DFT results

Q: What does r²SCAN give for an iridium interstitial defect in zirconium nitride (ZrN) (space group Fm3̄m) (remark: not checked against measurements; it pushes an atom of N off its site)?
A: The heat of solution of Ir from bulk iridium is 8.40 eV.

Q: What does transition-state theory with Eckart tunneling on PBE0-D3(BJ)//ωB97X-D3(BJ) give for the gas-phase protolysis MoH2(EtCp)2 + HCOOH → MoH(EtCp)2(HCOO) + H2 (remark: the same calculation in ωB97M-V missed its lab check on rates)?
A: The log10 of the bimolecular rate constant in cm³/(molecule·s) at 100 °C (high-pressure limit) is -34.2, the log10 of the bimolecular rate constant in cm³/(molecule·s) at 200 °C (high-pressure limit) is -30.0, the log10 of the bimolecular rate constant in cm³/(molecule·s) at 300 °C (high-pressure limit) is -27.3 and the log10 of the bimolecular rate constant in cm³/(molecule·s) at 400 °C (high-pressure limit) is -25.3.

Q: What does r2SCAN on HSE06 geometries give for Ga on Zr's site next to a vacancy of O in monoclinic ZrO2 (space group P21/c) (charge 0, spin 1/2, on the O site with 3 Zr at a mean 2.09 Å, about C1 symmetry, nucleus: O with 3 Zr at 2.06 to 2.17 Å, 4.58 Å from the atom with the most spin) (remark: this charge is never the stable one; in a test radical the isotropic part was over 25% off the all-electron value)?
A: The ¹⁷O hyperfine coupling (Axx + Ayy + Azz)/3 is -15.0 MHz and the anisotropic part b of the ¹⁷O hyperfine interaction (A∥ = a_iso + 2b) is -5.22 MHz.

Task: estimate the r2SCAN+rVV10 result for Bi_2 on Ru(0001) with every fcc hollow filled by H (lowest flat-lying form).
Answer: shortest Bi-Bi bond length in the cluster 3.16 Å, d_min to surface Ru 2.70 Å, Σq_Bader over the cluster atoms 0.67 e, Hirshfeld net spin population N↑ − N↓ of the cluster 0.0 μB and adhesion energy from a single-point free-cluster reference at the supported geometry (positive if bound) 4.21 eV